First-principles data

1. hexagonal LaB2 (No. 191), -1.5% biaxial strain in the (11-20) plane: PET-MAD-S 1.6 (machine-learned potential) atomic volume 13.4 Å3/atom
2. monoclinic MnPO3 (No. 12): LDA+U theoretical energy band gap 2.84 eV
3. hexagonal CaCuP (No. 194), -1.5% uniaxial strain along [0001]: r2SCAN (remark: without LO-TO splitting) top zone-centre optical mode 300 cm^-1
4. orthorhombic Mg2CrWO8 (No. 38): CHGNet 0.3.0 (machine-learned potential) wavenumber of the lowest-lying optical phonon at the Brillouin zone centre (negative if imaginary) 75.85 cm^-1